Simulation summary

crystal, space group, system, theory, remark, result
Ni₃Al, Pm3̄m, "chlorine interstitial migration, Cl₂ atmosphere at 1 bar, treated as a dilute solid solution with no compound precipitation", r2SCAN + harmonic transition-state theory, "not checked against measurements; run without spin, though r2SCAN would give the crystal moments; the small cell strains the interstitial, raising its energy; the small cell strains the saddle, raising its energy", log10 permeability in atoms/(m·s) at 100 °C -53.7; log10 permeability in atoms/(m·s) at 400 °C -21.7; log10 permeability in atoms/(m·s) at 800 °C -6.9
IrAl, Pm3̄m, "bromine interstitial migration, in 1 bar HBr + 1 bar H₂, dilute limit assumed, compound phases excluded", PBEsol + harmonic transition-state theory on rescaled r2SCAN geometries and vibrations, "not checked against measurements; the real crystal is probably full of vacancies, unlike this ideal one; the small cell strains the interstitial, raising its energy; the small cell strains the saddle, raising its energy", log10 permeability in atoms/(m·s) at 100 °C -141.3; log10 permeability in atoms/(m·s) at 400 °C -70.8; log10 permeability in atoms/(m·s) at 800 °C -38.0
Ta₂C, P3̄m1, "fluorine interstitial migration, fastest diffusion direction, in the (001) plane, p(HF) = p(H₂) = 1 bar, assuming a dilute solution and no compound formation", r2SCAN + harmonic transition-state theory, "not checked against measurements; one saddle of the network is mostly a move of host atoms, with an assumed prefactor", log10 permeability in atoms/(m·s) at 100 °C -31.2; log10 permeability in atoms/(m·s) at 400 °C -9.6; log10 permeability in atoms/(m·s) at 800 °C 0.5
Ti₂AlN, P6₃/mmc, "oxygen interstitial migration, (001) in-plane, fastest direction overall, O₂ gas at 1 bar, extrapolated from infinite dilution assuming no compound forms", RPBE + harmonic transition-state theory on rescaled r2SCAN geometries and vibrations, "not checked against measurements; one saddle of the network is mostly a move of host atoms, with an assumed prefactor; beyond the dilute limit, so only a formal value", log10 permeability in atoms/(m·s) at 100 °C 38.2; log10 permeability in atoms/(m·s) at 400 °C 29.1; log10 permeability in atoms/(m·s) at 800 °C 25.0
RuTi, Pm3̄m, "fluorine interstitial migration, F₂ atmosphere at 1 bar, treated as a dilute solid solution with no compound precipitation", r2SCAN + harmonic transition-state theory, not checked against measurements, log10 permeability in atoms/(m·s) at 100 °C 0.4; log10 permeability in atoms/(m·s) at 400 °C 8.1; log10 permeability in atoms/(m·s) at 800 °C 11.8
Ti₂CN, I4₁/amd, "boron interstitial migration, fastest diffusion direction, in the (001) plane, p(B₂H₆) = p(H₂) = 1 bar, assuming a dilute solution and no compound formation", r2SCAN+rVV10 + harmonic transition-state theory on rescaled r2SCAN geometries and vibrations, not checked against measurements, log10 permeability in atoms/(m·s) at 100 °C -37.2; log10 permeability in atoms/(m·s) at 400 °C -8.4; log10 permeability in atoms/(m·s) at 800 °C 5.0
W, Pm3̄n, "boron interstitial migration, in 1 bar B₂H₆ + 1 bar H₂, dilute limit assumed, compound phases excluded", r2SCAN+rVV10 + harmonic transition-state theory on rescaled r2SCAN geometries and vibrations, the same calculation in r2SCAN missed its lab check on diffusivities, log10 permeability in atoms/(m·s) at 100 °C -5.1; log10 permeability in atoms/(m·s) at 400 °C 9.6; log10 permeability in atoms/(m·s) at 800 °C 16.5
TiAl3, I4/mmm, "Br migration by the interstitial mechanism, at rest Br takes a site of Al and pushes that atom out, in the fastest direction, within the (001) plane, under 1 bar of Br2, as if the solution stayed dilute and no compound formed", RPBE + harmonic transition-state theory on rescaled r2SCAN geometries and vibrations, "not checked against measurements; one saddle of the network is mostly a move of host atoms, with an assumed prefactor", log10 permeability in atoms/(m·s) at 100 °C -60.2; log10 permeability in atoms/(m·s) at 400 °C -25.7; log10 permeability in atoms/(m·s) at 800 °C -9.6
Ti₂AlC, P6₃/mmc, "helium interstitial migration, highest value over in-plane directions of (001), 1 bar of He, hypothetical dilute solution without any compound forming", RPBE + harmonic transition-state theory on rescaled r2SCAN geometries and vibrations, not checked against measurements, log10 permeability in atoms/(m·s) at 100 °C -24.6; log10 permeability in atoms/(m·s) at 400 °C -6.5; log10 permeability in atoms/(m·s) at 800 °C 2.0
Co, Fm3̄m, "argon interstitial migration, spin-polarized FM, under 1 bar of Ar gas, solid solution treated as dilute, ignoring any compound phase", PBEsol + harmonic transition-state theory on rescaled RPBE geometries and vibrations, "not checked against measurements; the small cell strains the interstitial, raising its energy; the small cell strains the saddle, raising its energy", log10 permeability in atoms/(m·s) at 100 °C -134.2; log10 permeability in atoms/(m·s) at 400 °C -67.3; log10 permeability in atoms/(m·s) at 800 °C -36.3
RuSi, Pm3̄m, "iodine interstitial migration, lowest-energy state has I occupying a Si site with that Si displaced, partial pressures of HI and H₂ both 1 bar, assuming dilute solution and no compound", PBEsol + harmonic transition-state theory on rescaled r2SCAN geometries and vibrations, "not checked against measurements; the small cell strains the interstitial, raising its energy; the small cell strains the saddle, raising its energy; one saddle of the network is mostly a move of host atoms, with an assumed prefactor", log10 permeability in atoms/(m·s) at 100 °C -165.8; log10 permeability in atoms/(m·s) at 400 °C -84.5; log10 permeability in atoms/(m·s) at 800 °C -46.6
Ta₅N₆, P6₃/mcm, "fluorine interstitial migration, along [001], where transport is fastest, 1 bar F₂ atmosphere, treated as an ideal dilute solution without compound formation", r2SCAN+rVV10 + harmonic transition-state theory on rescaled r2SCAN geometries and vibrations, "not checked against measurements; the real crystal is probably full of vacancies, unlike this ideal one; one saddle of the network is mostly a move of host atoms, with an assumed prefactor", log10 permeability in atoms/(m·s) at 800 °C 7.4